Calculated properties

With LAK, we obtain for Ti3ZrCrN5 (Cm, #8) a spin polarisation near the Fermi level of 4.18 % and a largest spin moment on one atom of 2.609 μB.
With PBEsol, we obtain for ordered Ge0.5Si0.5O2 (P21/c, #14) (remark: doubtful: it includes the strain energy of another functional's geometry) a formation energy of -2.2 eV per atom.